* reaction Al(C2H5)(Cp)* → Al(C2H5)* + (Cp)* on Al-terminated γ-TiAl(110): RPBE//rev-vdW-DF2 (remark: no saddle was found on the path) energy of the proposed path's top above the adsorbed reactant 0.05 eV
* the reaction AlH(CH3)2Cl* → AlH(CH3)Cl* + CH3* on Al/Ir-terminated IrAl(110): RPBE//rev-vdW-DF2 (remark: a bond is so stretched that an adsorbate may be little more than its pieces; the barrier may be far too high, as the path may not begin at the reactant's lowest pose; no saddle, as the path falls straight to the products) energy of the proposed path's top above the adsorbed reactant 0.24 eV
* reaction Ru(chd)(CO)3* → Ru(chd)(CO)2* + CO* on Ru(0001) precovered with 10.1 H per nm², 1.59 nm² cell, chd: 1,3-cyclohexadiene: rev-vdW-DF2 (remark: this method missed its lab check on clean surfaces' barriers; the search may have missed a lower arrangement of the layer; no saddle was found on the path) energy of the proposed path's top above the adsorbed reactant 0.10 eV, energy of the proposed path's top relative to the gas-phase reactant -3.03 eV, energy of the proposed path's top less that on the clean surface, both relative to the gas 0.51 eV
* reaction Cu(hfac)2* → Cu(hfac)* + hfac* on Al-terminated θ-CuAl2(001) precovered with 0.5 hfac per nm², 1.83 nm² cell, hfac: hexafluoroacetylacetonate: RPBE//rev-vdW-DF2 (remark: an adsorbed state may be short-lived; it may split as it lands; the surface itself rearranges; no saddle was found on the path; the top lies below the separated reactants or products) energy of the proposed path's top above the adsorbed reactant -0.17 eV
* scission of surface-bound Mo(C<sub>2</sub>H<sub>5</sub>)Br<sub>3</sub> into surface-bound MoBr<sub>3</sub> and C<sub>2</sub>H<sub>5</sub> on Mo(110): r2SCAN+rVV10//rev-vdW-DF2 (remark: the same calculation in rev-vdW-DF2 missed its lab check; a lower path, on which other bonds change too, may exist; no saddle was found on the path; a reactant or product has no intact minimum; further bonds break past the saddle) energy of the proposed path's top above the adsorbed reactant 0.49 eV
* surface-mediated loss of the CH<sub>3</sub>C(O)CC(CH<sub>3</sub>)O ligand, Ni(CH<sub>3</sub>C(O)CC(CH<sub>3</sub>)O)* → Ni* + CH<sub>3</sub>C(O)CC(CH<sub>3</sub>)O*, on Al/Ni-terminated NiAl(110): rev-vdW-DF2 (remark: this method missed its lab check; no saddle was found on the path) energy of the proposed path's top above the adsorbed reactant 0.39 eV
* H loss from SiHF* to give SiF* and H* on the Si-terminated (10-11) facet of hexagonal-phase MoSi<sub>2</sub>: RPBE//rev-vdW-DF2 (remark: an earlier saddle may be higher; no saddle was found on the path) energy of the proposed path's top above the adsorbed reactant 0.11 eV
* on Ir(211), the step Ir(cyclo-CCHCHCHCH)(CO)<sub>2</sub>(a) → Ir(CO)<sub>2</sub>(a) + cyclo-CCHCHCHCH(a): RPBE//rev-vdW-DF2 (remark: no saddle, and the path may rise further) energy of the proposed path's top above the adsorbed reactant 0.39 eV
* Ti(CH<sub>3</sub>C(CH<sub>2</sub>)CH<sub>3</sub>)F<sub>3</sub>* → TiF<sub>3</sub>* + CH<sub>3</sub>C(CH<sub>2</sub>)CH<sub>3</sub>* on the Al-terminated Al<sub>3</sub>Ti(110) surface: r2SCAN+rVV10//rev-vdW-DF2 (remark: the same calculation in rev-vdW-DF2 missed its lab check; may include the slab's own magnetism; no saddle was found on the path) energy of the proposed path's top above the adsorbed reactant 0.62 eV
* the reaction SiHI2* → SiI2* + H* on Ni/Si-terminated NiSi(111): RPBE//rev-vdW-DF2 (remark: the surface itself rearranges; no saddle, as the path falls straight to the products) energy of the proposed path's top above the adsorbed reactant 0.26 eV
* the reaction SiCl2CH2CHCH2* → SiClCH2CHCH2* + Cl* on Si-terminated IrSi(011) (axes b < a < c): optB88-vdW//rev-vdW-DF2 (remark: the same calculation in rev-vdW-DF2 missed its lab check; no saddle was found on the path) energy of the proposed path's top above the adsorbed reactant 0.11 eV
* the reaction SiHBr2* → SiHBr* + Br* on Si-terminated TaSi2(10-12): optB88-vdW//rev-vdW-DF2 (remark: the same calculation in rev-vdW-DF2 missed its lab check; no saddle was found on the path) energy of the proposed path's top above the adsorbed reactant 0.15 eV
* the reaction Ti(NH)Br4* → Ti(HBr)NBr3* on N/Ti-terminated TiN(100): rev-vdW-DF2 (remark: this method missed its lab check; no saddle was found on the path) energy of the proposed path's top above the adsorbed reactant 1.40 eV
* decomposition of surface-bound SiF<sub>2</sub> to SiF* and F* on Ru/Si-terminated CsCl-type RuSi (110): optB88-vdW//rev-vdW-DF2 (remark: the same calculation in rev-vdW-DF2 missed its lab check; no saddle, and the path may rise further) energy of the proposed path's top above the adsorbed reactant 0.79 eV, energy of the proposed path's top relative to the gas-phase reactant -1.47 eV
* the reaction CHCOH* → COH* + CH* on Rh(111): RPBE//rev-vdW-DF2 (remark: no saddle, as the path falls straight to the products) energy of the proposed path's top above the adsorbed reactant 0.49 eV, energy of the proposed path's top relative to the gas-phase reactant -2.13 eV
* reaction RuO2* → RuO* + O* on Al-terminated RuAl(100) precovered with 20.5 O per nm², slab area 1.07 × 10⁻¹⁴ cm² per cell: optB88-vdW//rev-vdW-DF2 (remark: the same calculation in rev-vdW-DF2 missed its lab check on clean surfaces' barriers; the surface itself rearranges; the layer rearranges into a higher form than its reference, and a lower one may exist; an adsorbed state may be short-lived; the layer has a lower arrangement that the search missed; may include a further rebuilding of the surface; no saddle, and the path may rise further) energy of the proposed path's top above the adsorbed reactant 2.18 eV, energy of the proposed path's top above the separately adsorbed products 6.42 eV
* reaction Co(tmeda)Cl* → Co(tmeda)* + Cl* on Si-terminated CoSi2(111), tmeda: tetramethylethylenediamine: optB88-vdW//rev-vdW-DF2 (remark: the same calculation in rev-vdW-DF2 missed its lab check; no saddle was found on the path) energy of the proposed path's top above the adsorbed reactant 0.13 eV
* Mo(NH<sub>2</sub>)I<sub>4</sub>* → Mo(NH<sub>2</sub>)I<sub>3</sub>* + I* on the Mo/N-terminated β-Mo<sub>2</sub>N(001) surface: rev-vdW-DF2 (remark: this method missed its lab check; no saddle, as the path falls straight to the products) energy of the proposed path's top above the adsorbed reactant 0.00 eV
* reaction Rh(C2H4)(Cp)* → Rh(Cp)* + C2H4* on Al/Rh-terminated RhAl(110): r2SCAN+rVV10//rev-vdW-DF2 (remark: the same calculation in rev-vdW-DF2 missed its lab check; no saddle, as the path falls straight to the products) energy of the proposed path's top above the adsorbed reactant 0.62 eV
* reaction AlCpCl2* → AlCl2* + (Cp)* on Al/Sc-terminated Al3Sc(111): r2SCAN+rVV10//rev-vdW-DF2 (remark: the same calculation in rev-vdW-DF2 missed its lab check; the surface itself rearranges; no saddle, as the path falls straight to the products) energy of the proposed path's top above the adsorbed reactant 0.04 eV, energy of the proposed path's top relative to the gas-phase reactant -1.82 eV
* H scission step SiH<sub>3</sub>OC(CH<sub>3</sub>)(CHC(CH<sub>3</sub>)(O))* → SiH<sub>2</sub>OC(CH<sub>3</sub>)(CHC(CH<sub>3</sub>)(O))* + H* on the (111) facet of Ni: rev-vdW-DF2 (remark: this method missed its lab check; a lower, chelated state may have been missed; it probably has a faster way to split; no saddle was found on the path; further bonds break past the saddle) energy of the proposed path's top above the adsorbed reactant 0.01 eV
* dissociation of adsorbed SiH<sub>3</sub>Cl into adsorbed SiH<sub>3</sub> and Cl on the Si/Ti-terminated Ti<sub>5</sub>Si<sub>3</sub>(0001) surface: rev-vdW-DF2 (remark: this method missed its lab check; the program warned about an electronic state; an earlier saddle may be higher; it probably has a faster way to split; no saddle, and the path may rise further) energy of the proposed path's top above the adsorbed reactant 0.03 eV, energy of the proposed path's top relative to the gas-phase reactant -2.62 eV
* reaction Ti(CH3CH(CH3)O)* → Ti* + CH3CH(CH3)O* on Si-terminated C54-TiSi2(111): RPBE//rev-vdW-DF2 (remark: no saddle was found on the path) energy of the proposed path's top above the adsorbed reactant 1.27 eV
* the reaction Al(CH3)Cl2* → AlCl2* + CH3* on W(110): r2SCAN+rVV10//rev-vdW-DF2 (remark: the same calculation in rev-vdW-DF2 missed its lab check; no saddle, as the path falls straight to the products) energy of the proposed path's top above the adsorbed reactant 0.26 eV, energy of the proposed path's top relative to the gas-phase reactant -2.41 eV
* reaction Al(C2H5)2(Cp)* → Al(C2H5)2* + (Cp)* on Al/Co-terminated CoAl(110): r2SCAN+rVV10//rev-vdW-DF2 (remark: the same calculation in rev-vdW-DF2 missed its lab check; the program warned about an electronic state; no saddle was found on the path; the slab's lower magnetic state isn't used) energy of the proposed path's top above the adsorbed reactant 0.73 eV, energy of the proposed path's top relative to the gas-phase reactant -2.88 eV
* elementary step SiI<sub>2</sub>CH<sub>3</sub>* → SiICH<sub>3</sub>* + I* on the Si-terminated (011) surface of PtSi (axes b < a < c): optB88-vdW//rev-vdW-DF2 (remark: the same calculation in rev-vdW-DF2 missed its lab check; no saddle, as the path falls straight to the products) energy of the proposed path's top above the adsorbed reactant 0.24 eV
* the reaction Co(CH3CH(CH2)NC(CH3)NCH(CH3)CH3)(iPr-amd)* → Co(iPr-amd)* + CH3CH(CH2)NC(CH3)NCH(CH3)CH3* on Co/Si-terminated CoSi(100), iPr-amd: N,N'-diisopropylacetamidinate: optB88-vdW//rev-vdW-DF2 (remark: the same calculation in rev-vdW-DF2 missed its lab check; the barrier may be far too high, as the path may not begin at the reactant's lowest pose; an earlier saddle may be higher; no saddle was found on the path) energy of the proposed path's top above the adsorbed reactant 0.76 eV
* reaction SiH2N(C(CH3)(NCH3))(CH3)* → SiHN(C(CH3)(NCH3))(CH3)* + H* on Sc/Si-terminated ScSi(010) (axes c < a < b): optB88-vdW//rev-vdW-DF2 (remark: the same calculation in rev-vdW-DF2 missed its lab check; the program warned about an electronic state; no saddle, as the path falls straight to the products) energy of the proposed path's top above the adsorbed reactant 0.50 eV
* the reaction Ni(CO)* → Ni* + CO* on Si-terminated NiSi2(111): optB88-vdW//rev-vdW-DF2 (remark: the same calculation in rev-vdW-DF2 missed its lab check; no saddle was found on the path) energy of the proposed path's top above the adsorbed reactant 1.30 eV